formula  system  functional  remark  total electron ionization cross section at 10 eV [Å²]  total electron ionization cross section at 12 eV [Å²]  total electron ionization cross section at 15 eV [Å²]  total electron ionization cross section at 20 eV [Å²]  total electron ionization cross section at 30 eV [Å²]  total electron ionization cross section at 50 eV [Å²]
gaseous GaH  name: gallium monohydride  binary-encounter-Bethe (BEB) theory on G0W0 levels//ωB97X-D3(BJ)  not checked against measurements  0.440  0.956  1.67  2.70  3.74  4.37
gaseous Mo(NtBu)H2  name: (tert-butylimido)dihydridomolybdenum  binary-encounter-Bethe (BEB) theory on G0W0 levels//ωB97X-D3(BJ)  not checked against measurements  0.371  1.32  3.74  8.43  14.7  19.5
gaseous CoI  name: cobalt monoiodide  binary-encounter-Bethe (BEB) theory on G0W0 levels//ωB97X-D3(BJ)  not checked against measurements  0.428  1.35  2.72  4.47  6.82  8.66
gaseous RuH3  name: ruthenium trihydride  binary-encounter-Bethe (BEB) theory on G0W0 levels//ωB97X-D3(BJ)  not checked against measurements  0.172  0.786  2.30  4.30  6.57  8.05
gaseous Co(EtCp)(OH)  name: (ethylcyclopentadienyl)(hydroxo)cobalt  binary-encounter-Bethe (BEB) theory on Hartree-Fock orbitals with an ωB97M-V threshold  not checked against measurements; its ionization threshold is unsure  0.435  1.13  2.65  6.46  12.5  18.0
gaseous Te(SH)2  name: bis(sulfanyl)tellurium  binary-encounter-Bethe (BEB) theory on G0W0 levels//ωB97X-D3(BJ)  not checked against measurements  0.441  1.78  4.24  7.79  12.0  14.3
gaseous SiH2F  name: fluorosilyl radical  binary-encounter-Bethe (BEB) theory on G0W0 levels//ωB97X-D3(BJ)  not checked against measurements  0.0726  0.281  0.702  1.70  3.31  4.60
gaseous GeH3(hmds)  name: (bis(trimethylsilyl)amino)germane  binary-encounter-Bethe (BEB) theory on G0W0 levels//ωB97X-D3(BJ)  not checked against measurements  0.151  1.04  4.63  12.8  23.9  31.9
gaseous BMeF  name: fluoro(methyl)boron  binary-encounter-Bethe (BEB) theory on G0W0 levels//ωB97X-D3(BJ)  not checked against measurements  0.135  0.316  0.608  1.78  3.74  5.49
gaseous Si(iPr)F2  name: difluoro(isopropyl)silicon  binary-encounter-Bethe (BEB) theory on G0W0 levels//ωB97X-D3(BJ)  not checked against measurements  0.102  0.309  1.16  3.79  8.20  12.1
gaseous Nb(NH2)5  name: pentaamidoniobium  binary-encounter-Bethe (BEB) theory on G0W0 levels//ωB97X-D3(BJ)  not checked against measurements  0.567  2.04  4.63  9.20  15.2  20.0
gaseous RhMeF  name: fluoro(methyl)rhodium  binary-encounter-Bethe (BEB) theory on G0W0 levels//ωB97X-D3(BJ)  not checked against measurements  0.131  0.739  2.01  4.46  7.70  10.4
gaseous In(OAc)2  name: bis(acetato)indium  binary-encounter-Bethe (BEB) theory on G0W0 levels//ωB97X-D3(BJ)  not checked against measurements  0.153  0.595  2.07  5.83  11.8  17.7
gaseous PtI4  name: platinum tetraiodide  binary-encounter-Bethe (BEB) theory on G0W0 levels//ωB97X-D3(BJ)  not checked against measurements  0.922  4.04  9.53  16.6  24.6  29.0
gaseous Ni(MeCp)F  name: fluoro(methylcyclopentadienyl)nickel  binary-encounter-Bethe (BEB) theory on G0W0 levels//ωB97X-D3(BJ)  not checked against measurements  0.176  0.712  2.13  5.60  11.1  16.3
gaseous TaFCl  name: chlorofluorotantalum  binary-encounter-Bethe (BEB) theory on G0W0 levels//ωB97X-D3(BJ)  not checked against measurements; a ground state's spin is unsure  0.454  1.04  2.38  4.66  7.49  9.56